According to HSE, Cd6S4TeSe (C2) (remark: doubtful: it includes the strain energy of another functional's geometry) has a ΔE_mix vs. C2/c Cd3S2Se and C2/c Cd3S2Te of 2.255 meV per atom.